SrAl2Te4 (space group P4/nbm), -1% biaxial strain in the (110) plane / PET-OMAD-S (machine-learned potential) / V/N 31.4 Å³ per atom
CsIO<sub>6</sub>Ti (space group P312, No. 149), -2% biaxial strain in the (0001) plane / r²SCAN / V/N 17.1 Å³ per atom